First-principles data

Formula, Case, Theory, Remark, "ΔE_seg (bulk Ru substitutional reference, negative = exothermic segregation) [eV]"
Ru (hcp) sigma-7 (21-30)[0001] symmetric tilt boundary containing Ti, "substitutional at a Ru site 1.1 Å from the GB plane, one solute per 0.61 nm²", r2SCAN, this method missed its lab check, -0.41